| Crystal | Symmetry | System | Theory | WF [eV] |
|---|---|---|---|---|
| GaCu$_{2}$Y$_{2}$(100) | C2/c | 9.1 Å film | DFT-HSE06 | 2.68 |